clean Mo(110) surface, reaction C2H5S* + H2 → EtSH + H* at a full inhibitor layer of ethanethiol (bound by EtSH → C2H5S* + ½ H2; 5.9 per nm²), 1.54 nm² periodic slab model by r2SCAN+rVV10 (remark: this method missed its lab check on layers' densities and losses) → reaction energy (from the separated reactants to the adsorbed products) 0.75 eV, reaction energy (from the separated reactants to the separated products) 1.58 eV, desorption energy of the gaseous product 0.83 eV
Ga1 In1 O4 Zn1 (P2/m), tin atom occupying a gallium lattice site complexed with a hydrogen interstitial, cation-ordered structure, total magnetic moment 1 μB for q = +1 and 0 μB for q = 0, metastable configuration at q = 0 by DD-r2SCAN (remark: one charge is never the lowest (negative U); the pair isn't bound at some charges; such values missed their lab check) → vertical photoionization energy (electron release from charge 0) 2.40 eV, vertical emission energy if radiative (hole capture at charge 0) 1.68 eV
α-Al2O3, zinc atom occupying an aluminum lattice site complexed with a hydrogen interstitial, charge 0, C1 symmetry, local vibrational mode: the 2nd highest of 3, a bend or wag of H across its bond to O by PBEsol at r2SCAN's lattice → harmonic wavenumber 1272 cm-1
β-Si3N4(0001) slab terminated by 6.0 OH and 6.0 NH per square nanometer of surface, surface N atom (bonded to 2 H and 2 Si; donating 2 H bonds to O; 1.3 Å below the adsorbate-free surface's top heavy atom) beside intact adsorbed HfCl4, adsorbed at a surface density of 0.67 × 10¹⁴ per cm² by PBEsol ΔSCF on r2SCAN+rVV10 geometries (remark: its lab check passed, but had no case like this; the surface is metastable, as it has a lower form; a bond of the surface opens) → core-level N 1s binding energy (from the vacuum level of the adsorbate-free surface, calibrated to one measured line) 405.73 eV, core-level N 1s binding-energy shift (relative to the substrate's own line) 2.81 eV
gaseous WCp(CO)(NO), name: carbonyl(cyclopentadienyl)(nitrosyl)tungsten by PBE0-D3(BJ)//ωB97X-D3(BJ) (remark: a ground state's spin is unsure) → electronic energy of the triplet relative to the singlet 0.08 eV
aqueous cleavage of the Si-N bond of SiF-NH at a corner of the cage Si4(NH)6, whose other corners bear H (a cluster model of silicon nitride) by acid hydrolysis with H3O⁺, plus 3 explicit H2O, etchant conc. 1 M, proceeding associatively by ωB97M-V/C-PCM//B3LYP-D4 (remark: this method missed its lab check) → Gibbs energy of the reactant complex relative to the separated reactants (25 °C) -1.3 kJ/mol, Gibbs energy of the first transition state relative to the separated reactants (Si-O forms, 25 °C) 9.5 kJ/mol, Gibbs energy of the intermediate relative to the separated reactants (adduct, 25 °C) -24.8 kJ/mol, Gibbs energy of the second transition state relative to the separated reactants (Si-N breaks and 3 H transfers, 25 °C) -23.1 kJ/mol, Gibbs energy of the product complex relative to the separated reactants (25 °C) -130.1 kJ/mol
m-HfO2(-111) chlorinated to 9.2 Cl per nm², reaction HfBr3* + Cl* + HBr(g) → HfBr4* + HCl(g) at a top Hf atom (originally bonded to 4 O and 3 Cl), in-plane supercell area: 1.31 nm2 by rev-vdW-DF2//r2SCAN+rVV10 (remark: not checked against measurements; includes the strain of a crowded layer; may include a rearrangement of the surface) → reaction energy of the ligand's uptake -0.06 eV
Au1 Ga1 Li2 (F-43m) by DFT-HSE06 (remark: not checked against measurements) → Fermi surface area summed over both spins 34.4 Å⁻², mean Fermi velocity 12.5 ×10⁵ m/s, density of states at the Fermi level 0.258 states/(eV atom)
the gas-phase dissociative ionization e⁻ + RhF(CO)2 → RhF(CO) + CO⁺ + 2 e⁻ by CCSD(T)//ωB97X-D3(BJ) (remark: not checked against measurements; a ground state's spin is unsure) → thermochemical threshold energy at 0 K 15.92 eV
interstitial O in amorphous In-Ga-Zn oxide (In:Ga:Zn = 1:1:2), at a site where it rests at charge 0 as a peroxide ion, with O bonded to Ga at 1.90 Å, In at 2.47 Å, and O bonded to Ga at 1.89 Å, Zn at 2.03 Å by DFT-HSE06 (remark: a learned potential made the glass; not checked against measurements, and a related check on crystals missed; one site in one model; includes a lasting rearrangement of the glass) → transition level above valence band (0/-2) 1.78 eV
electron-induced loss of a singly charged hydrogen cation from gas-phase HCOOH leaving neutral O2CH and 2 free electrons, parent molecule: formic acid by PBE0-D3(BJ)//ωB97X-D3(BJ) → thermochemical threshold energy at 0 K 18.18 eV
Al3Sc(111) slab with one Ti atom substituted at the Al site 2.5 Å below its Al/Sc-terminated surface by RPBE on rescaled rev-vdW-DF2 geometries (remark: the same calculation in rev-vdW-DF2 missed its lab check on pure metals) → substitution energy (Ti taken from solid Ti, Al returned to solid Al) 0.72 eV, segregation energy (from the like site 4.9 Å deep, negative if this site is favored) -0.07 eV
W(110) clean surface, reaction MoOCl4 → MoOCl3* + Cl* (dissociative adsorption), 1.13 nm² simulation cell by RPBE//r2SCAN+rVV10 (remark: not checked against measurements; a structure isn't fully relaxed) → reaction energy (from the separated reactants to the product, at the best site found) -4.39 eV
organosilicate glass (SiCOH) with one methyl group to each Si (modelled as Si22C22O33H66), reaction Si-CH3 + H2O → Si-OH + CH4 of one molecule with one Si-CH3 bond, at one 1.84 Å bond picked as typical, with the attacked Si bonded to 3 O and 1 C, and the leaving C to 3 H and 1 Si at angles of 109°, 112° and 112° to the bond by rev-vdW-DF2 on r2SCAN+rVV10 geometries (remark: barely checked against measurements; the glass is a bond-switching model; probably about 0.2 eV too low, to judge by coupled cluster on molecules) → transition-state energy (relative to the free gas and the empty glass) 1.76 eV, activation barrier (from the molecule's lowest state beside the bond) 1.95 eV
gaseous TaMeCl2, name: dichloro(methyl)tantalum by binary-encounter-Bethe (BEB) theory on Hartree-Fock orbitals with an ωB97M-V threshold (remark: not checked against measurements; Hartree-Fock's electronic state may differ from DFT's; a ground state's spin is unsure) → total electron-impact ionization cross section at 50 eV 13.3 Å², total electron-impact ionization cross section at 70 eV 13.9 Å², total electron-impact ionization cross section at 100 eV 13.3 Å², total electron-impact ionization cross section at 200 eV 10.4 Å², total electron-impact ionization cross section at 500 eV 5.98 Å², total electron-impact ionization cross section at 1000 eV 3.60 Å²
the gas-phase dissociative electron attachment e⁻ + MeCHO → CH3CO⁻ + H, parent molecule: acetaldehyde by r2SCAN-D4//ωB97X-D3(BJ) (remark: not checked against measurements) → thermochemical threshold energy at 0 K 3.34 eV